First-principles data

formula	symmetry	system	method	remark	result
alpha-quartz SiO2	-	N_O–B_Si, charge +1, spin 1/2, about C1 symmetry, nucleus: O with 1 B at 1.33 Å and 1 Si at 1.64 Å, 2.44 Å from the atom with the most spin	HSE06	-	isotropic ¹⁷O hyperfine coupling a -4.00 MHz; axial ¹⁷O hyperfine coupling b (A∥ = a + 2b) -4.34 MHz; quadrupole coupling eQVzz/h of ¹⁷O -5.68 MHz; field-gradient asymmetry η 0.72; net spin on the atom (in its Voronoi cell) 0.022 electrons; net s spin on the atom (in its PAW sphere) 0.001 electrons
monoclinic HfO2	P21/c	C on O's site next to Si on Hf's site, charge +1, spin 1/2, on the O site with 4 Hf at a mean 2.20 Å, about C1 symmetry, nucleus: O with 1 C at 1.44 Å and 3 Hf at 2.12 to 2.37 Å, 1.44 Å from the atom with the most spin	HSE06	this charge is never the stable one	isotropic ¹⁷O hyperfine coupling a -13.5 MHz; axial ¹⁷O hyperfine coupling b (A∥ = a + 2b) -19.0 MHz; quadrupole coupling eQVzz/h of ¹⁷O -7.32 MHz; field-gradient asymmetry η 0.35; net spin on the atom (in its Voronoi cell) 0.106 electrons; net s spin on the atom (in its PAW sphere) 0.002 electrons
alpha-Al2O3	R-3c	interstitial C, charge +1, spin 1/2, about C1 symmetry, nucleus: O with 4 Al at 1.86 to 1.91 Å, 2.36 Å from the atom with the most spin	DD-PBE0 on HSE06 geometries	this charge is never the stable one	isotropic ¹⁷O hyperfine coupling a -13.7 MHz; axial ¹⁷O hyperfine coupling b (A∥ = a + 2b) -3.58 MHz; net spin on the atom (in its Voronoi cell) 0.020 electrons
monoclinic InGaZnO4	P2/m, No. 10	Zn_Ga–Zn_Ga, Ga and Zn ordered in rows, charge +1, spin 3/2, about Cs symmetry, nucleus: O with 2 Ga at 1.91 to 2.15 Å and 2 Zn at 1.98 to 2.01 Å, 4.32 Å from the atom with the most spin, mean of 2 alike	DD-PBE0 on HSE06 geometries	-	isotropic ¹⁷O hyperfine coupling a -4.13 MHz; axial ¹⁷O hyperfine coupling b (A∥ = a + 2b) -4.42 MHz; net spin on the atom (in its Voronoi cell) 0.075 electrons
ZnO	-	V_Zn–N_O, charge -2, spin 1/2, about Cs symmetry, nucleus: O with 3 Zn at 1.88 to 1.89 Å, 3.6 Å from the atom with the most spin, mean of 2 alike	PBEsol on HSE06 geometries	-	isotropic ¹⁷O hyperfine coupling a -1.25 MHz; axial ¹⁷O hyperfine coupling b (A∥ = a + 2b) -1.46 MHz; quadrupole coupling eQVzz/h of ¹⁷O 4.22 MHz; net spin on the atom (in its Voronoi cell) 0.009 electrons
monoclinic HfZrO4	Pc, No. 7	Si_Hf center, polar orthorhombic phase, Hf and Zr in alternate (001) planes, charge -1, spin 1/2, about C1 symmetry, nucleus: O with 1 Si at 1.69 Å and 2 Zr at 2.09 to 2.27 Å, 1.69 Å from the atom with the most spin	r²SCAN on HSE06 geometries	in a test radical the isotropic part was over 25% off the all-electron value	isotropic ¹⁷O hyperfine coupling a -36.1 MHz; axial ¹⁷O hyperfine coupling b (A∥ = a + 2b) -6.28 MHz
monoclinic Ga2O3	-	N_O–N_O, charge -1, spin 1/2, on the O site with 3 Ga at a mean 1.87 Å and the O site with 3 Ga at a mean 1.87 Å, about C2h symmetry, nucleus: O with 3 Ga at 1.82 to 1.94 Å, 3.07 Å from the atom with the most spin, mean of 4 alike	HSE06	this charge is never the stable one	isotropic ¹⁷O hyperfine coupling a 1.11 MHz; axial ¹⁷O hyperfine coupling b (A∥ = a + 2b) 0.10 MHz; quadrupole coupling eQVzz/h of ¹⁷O 6.59 MHz; field-gradient asymmetry η 0.13; net spin on the atom (in its Voronoi cell) -0.001 electrons
MgO	-	P_O center, charge +2, spin 1/2, about C2 symmetry, nucleus: O with 1 P at 1.74 Å and 4 Mg at 2.07 to 2.26 Å, 1.74 Å from the atom with the most spin	r²SCAN on HSE06 geometries	this charge is never the stable one; in a test radical the isotropic part was over 25% off the all-electron value	isotropic ¹⁷O hyperfine coupling a -5.92 MHz; axial ¹⁷O hyperfine coupling b (A∥ = a + 2b) -6.92 MHz
monoclinic ZrO2	P21/c	As on Zr's site, charge -2, spin 1/2, about C1 symmetry, nucleus: O with 1 As at 1.85 Å and 2 Zr at 2.04 to 2.19 Å, 1.85 Å from the atom with the most spin	r²SCAN on HSE06 geometries	this charge is never the stable one; in a test radical the isotropic part was over 25% off the all-electron value	isotropic ¹⁷O hyperfine coupling a -15.1 MHz; axial ¹⁷O hyperfine coupling b (A∥ = a + 2b) -8.11 MHz